First-principles data

K₂UGeO₆ (space group P4₂/m, tetragonal) / r²SCAN / electrons per atom (filled shells, K 3p): 6.0 / band centre from the valence band top (filled shells, K 3p): -11.45 eV / electrons per atom (filled shells, U 6d): 1.7 / band centre from the valence band top (filled shells, U 6d): -3.09 eV / electrons per atom (filled shells, U 5f): 2.5 / band centre from the valence band top (filled shells, U 5f): -1.70 eV
NiSbAs (space group P2/m) / r²SCAN / states at Fermi level with spin-orbit coupling: 0.38 per eV per atom
Pr₂Co₂Al (space group C2/c, monoclinic) / r²SCAN (remark: 4f moments left out) / log moment slope with log volume: 3.25 / hydrostatic bulk modulus: 64.4 GPa
Ba₂BiAlS₅ (space group Cmc2₁, orthorhombic) / r2SCAN+rVV10 / hole mass (along a): 0.97 m_e / hole mass (along c): 1.6 m_e / hole mass (along b): 2.7 m_e
Ti₅Sb (space group P-62m, hexagonal) / r²SCAN / magnetic moment: 0.0 μB/atom
Pd₇SnP₂Te₂ (space group I4/mmm, tetragonal) / r²SCAN / electrons per atom (filled shells, Pd 4d): 9.2 / band centre from the Fermi level (filled shells, Pd 4d): -3.67 eV / electrons per atom (filled shells, Sn 5s): 1.4 / band centre from the Fermi level (filled shells, Sn 5s): -7.98 eV / electrons per atom (filled shells, Sn 5p): 2.6 / band centre from the Fermi level (filled shells, Sn 5p): -4.36 eV
BiZnVO₅ (space group P2₁/c, monoclinic) / r²SCAN / energy above hull: 11 meV/atom / cohesive energy: 4.81 eV/atom / density: 6.03 g/cm³ / formation energy with spin-orbit coupling: -1.928 eV/atom
Ba₃AuIn₃ (space group C2/m, monoclinic) / r²SCAN / states at the Fermi level: 0.65 per eV per atom
Rb₂CeNpO₆ (space group Fm-3m, cubic) / r2SCAN+U / formation energy: -2.9 eV/atom
NbVIr₆ (space group P-6m2, hexagonal) / r²SCAN / nearest neighbours (Ir–Ir): 2.69 Å / nearest neighbours (V–Ir): 2.70 Å / nearest neighbours (Nb–Ir): 2.72 Å
K₈Rh₃O₈ (space group C2/m, monoclinic) / r²SCAN / magnetic moment: 0.1 μB/atom
SrZnCr2O8 (space group R-3) / r²SCAN / mean Bader basin volume (Sr): 17.4 Å³ / mean Bader basin volume (Zn): 8.5 Å³ / mean Bader basin volume (Cr): 7.0 Å³ / mean Bader basin volume (O): 13.7 Å³